Calculated properties

Formula, Case, Theory, Remark, q for E_VBM ≤ EF ≤ E_CBM in a-InGaZnO4 [e]
O vacancy in the vicinity of the a-InGaZnO4/a-SiO2 interface, "depth in a-InGaZnO4 = 2.2 Å, relative to interface 2", HSE, one site in one model; shallow levels aren't counted; the defect moves or rebonds away from this site; a lower structure may be missing, 2